Within ωB97M-V//ωB97X-D3(BJ), dissociative electron attachment to gas-phase TaHCl₄ yielding H⁻ and TaCl₄ (remark: not checked against measurements) is found to have a thermochemical threshold Eth(0 K) of 1.63 eV.

Within CCSD(T)//ωB97X-D3(BJ), the EI fragmentation IrCl(CO)₂ + e⁻ → [CO]⁺ + IrCl(CO) + 2e⁻ (gas phase) (remark: not checked against measurements; includes a large, rough spin-orbit shift) is found to have a thermochemical threshold Eth(0 K) of 16.56 eV.

Within ωB97M-V//ωB97X-D3(BJ), the gas-phase dissociative ionization e⁻ + MoCpH(CO)2 → MoCp(CO)2 + H⁺ + 2 e⁻ (remark: not checked against measurements; a ground state's spin is unsure) is found to have a thermochemical threshold Eth(0 K) of 16.18 eV.

the gas-phase dissociative ionization e⁻ + AlMe(SMe) → Al(SMe) + CH3⁺ + 2 e⁻ was studied in PBE0-D3(BJ)//ωB97X-D3(BJ) (remark: not checked against measurements), where its thermochemical threshold Eth(0 K) equals 11.81 eV.

the electron-induced heterolytic cleavage CHI₃ → CI₃⁺ + H⁻ in the gas phase was studied in PBE0-D3(BJ)//ωB97X-D3(BJ) (remark: not checked against measurements), where its thermochemical threshold Eth(0 K) equals 10.60 eV.

the gas-phase dissociative ionization e⁻ + SiMe2(OH) → SiMe(OH) + CH3⁺ + 2 e⁻ was studied in PBE0-D3(BJ)//ωB97X-D3(BJ) (remark: not checked against measurements), where its thermochemical threshold Eth(0 K) equals 12.35 eV.

the gas-phase ion-pair formation e⁻ + BH(OH2) → B(OH2)⁺ + H⁻ + e⁻ was studied in B2GP-PLYP-D3(BJ)//ωB97X-D3(BJ) (remark: not checked against measurements; a structure keeps a stray imaginary mode; the neutral has a lower form), where its thermochemical threshold Eth(0 K) equals 9.29 eV.

Within ωB97M-V//ωB97X-D3(BJ), the gas-phase dissociative ionization e⁻ + BH2(OtBu) → BH2 + OtBu⁺ (rearranged) + 2 e⁻ (remark: not checked against measurements) is found to have a thermochemical threshold Eth(0 K) of 11.88 eV.

the gas-phase dissociative electron attachment e⁻ + TiEtCl → TiEt + Cl⁻ was studied in CCSD(T)//ωB97X-D3(BJ) (remark: not checked against measurements), where its thermochemical threshold Eth(0 K) equals 1.64 eV.

Within ωB97M-V//ωB97X-D3(BJ), the gas-phase ion-pair formation e⁻ + WS3 → WS2⁺ + S⁻ + e⁻ (remark: not checked against measurements) is found to have a thermochemical threshold Eth(0 K) of 10.58 eV.

Within PBE0-D3(BJ)//ωB97X-D3(BJ), the gas-phase dissociative electron attachment e⁻ + RhCp(C2H4)(CO) → Rh(C2H4)(CO) + Cp⁻ (remark: not checked against measurements) is found to have a thermochemical threshold Eth(0 K) of 1.77 eV.

the gas-phase dissociative ionization e⁻ + Ge(OH)(dmap) → Ge(dmap) + OH⁺ + 2 e⁻ (dmap: 1-dimethylamino-2-propoxo) was studied in B2GP-PLYP-D3(BJ)//ωB97X-D3(BJ) (remark: not checked against measurements), where its thermochemical threshold Eth(0 K) equals 17.33 eV.

the gas-phase ion-pair formation e⁻ + TiCpF → TiCp⁺ + F⁻ + e⁻ was studied in CCSD(T)//ωB97X-D3(BJ) (remark: not checked against measurements), where its thermochemical threshold Eth(0 K) equals 9.03 eV.

the gas-phase dissociative ionization e⁻ + MgBr → Mg + Br⁺ + 2 e⁻ was studied in PBE0-D3(BJ)//ωB97X-D3(BJ) (remark: not checked against measurements), where its thermochemical threshold Eth(0 K) equals 14.48 eV.

the gas-phase dissociative ionization e⁻ + AlHI → AlH + I⁺ + 2 e⁻ was studied in B2GP-PLYP-D3(BJ)//ωB97X-D3(BJ) (remark: not checked against measurements), where its thermochemical threshold Eth(0 K) equals 12.52 eV.

Within B2GP-PLYP-D3(BJ)//ωB97X-D3(BJ), the gas-phase dissociative ionization e⁻ + Mo(NtBu)Cl → MoCl⁺ + NtBu + 2 e⁻ (remark: not checked against measurements) is found to have a thermochemical threshold Eth(0 K) of 12.98 eV.